{"formula": "Ba2Si3O6(TeO3)2", "sg": "P213", "xc": "Slack's formula on r2SCAN's elastic constants", "phonon thermal conductivity at T = 300 K (Slack model) [W/m·K]": 2.0}
{"formula": "hexagonal KNbSe2", "sg": "P63/mmc", "xc": "Slack's formula on r2SCAN+rVV10's elastic constants", "phonon thermal conductivity at T = 300 K (Slack model) [W/m·K]": 9.7}
{"formula": "tetragonal Be5PtTe6", "sg": "P42/mmc", "xc": "Slack's formula on r2SCAN's elastic constants", "phonon thermal conductivity at T = 300 K (Slack model) [W/m·K]": 2.0}
{"formula": "zircon-type YAsO4", "sg": "I41/amd", "xc": "Slack's formula on r2SCAN's elastic constants", "phonon thermal conductivity at T = 300 K (Slack model) [W/m·K]": 5.9}
{"formula": "LiMgAlF6", "sg": "P312", "xc": "Slack's formula on r2SCAN's elastic constants", "phonon thermal conductivity at T = 300 K (Slack model) [W/m·K]": 13.8}
{"formula": "hexagonal LiCuO2", "sg": "P63/m", "xc": "Slack's formula on r2SCAN+U's elastic constants", "phonon thermal conductivity at T = 300 K (Slack model) [W/m·K]": 0.2}
{"formula": "cristobalite-type boron arsenate", "xc": "Slack's formula on r2SCAN's elastic constants", "phonon thermal conductivity at T = 300 K (Slack model) [W/m·K]": 18.3}
{"formula": "monoclinic Li2MgCrRe2B6P12", "sg": "Cm", "xc": "Slack's formula on r2SCAN's elastic constants", "phonon thermal conductivity at T = 300 K (Slack model) [W/m·K]": 14.0}
{"formula": "Ag4CdP12", "sg": "P21/c", "xc": "Slack's formula on r2SCAN's elastic constants", "phonon thermal conductivity at T = 300 K (Slack model) [W/m·K]": 1.2}
{"formula": "monoclinic Tl5V3O12", "sg": "C2/c", "xc": "Slack's formula on r2SCAN+U's elastic constants", "phonon thermal conductivity at T = 300 K (Slack model) [W/m·K]": 0.7}
{"formula": "triclinic K3V5O14 (potassium pentavanadate)", "sg": "P-1", "xc": "Slack's formula on r2SCAN+rVV10's elastic constants", "phonon thermal conductivity at T = 300 K (Slack model) [W/m·K]": 0.2}
{"formula": "tetragonal GeSi3", "sg": "I-42d", "xc": "Slack's formula on r2SCAN's elastic constants", "phonon thermal conductivity at T = 300 K (Slack model) [W/m·K]": 28.1, "expt.": "Si0.75Ge0.25 (alloy, amorphous): thermal conductivity 0.76 W/(m K) (298 K, cross-plane, sputtered film)"}
{"formula": "monoclinic NaCaTi2W2Co4GeAs5", "sg": "Pm", "xc": "Slack's formula on r2SCAN's elastic constants", "phonon thermal conductivity at T = 300 K (Slack model) [W/m·K]": 6.0}
{"formula": "monoclinic ZrW2N4", "sg": "Cc", "xc": "Slack's formula on r2SCAN's elastic constants", "phonon thermal conductivity at T = 300 K (Slack model) [W/m·K]": 13.3}
{"formula": "orthorhombic BeSiO3", "sg": "Aem2", "xc": "Slack's formula on r2SCAN's elastic constants", "phonon thermal conductivity at T = 300 K (Slack model) [W/m·K]": 22.3}
{"formula": "monoclinic Cs3AlBi2", "sg": "P21/c", "xc": "Slack's formula on r2SCAN+rVV10's elastic constants", "phonon thermal conductivity at T = 300 K (Slack model) [W/m·K]": 0.2}